Within r2SCAN, ordered Sn0.125Ge0.625Si0.25 in Cmm2, no. 35 is found to have a calculated lowest direct band-gap energy E_dir of 0.259 eV.
MnP-type NiSi in Pnma (+2% biaxial strain in the (100) plane) was studied in GFN1-xTB (tight binding) (remark: doubtful: it relaxed to a cell whose proportions differ from the given one's by over 8%), where its elastic strain energy equals 3.380 meV per atom and its average in-plane stress (tensile positive) equals 1.292 GPa.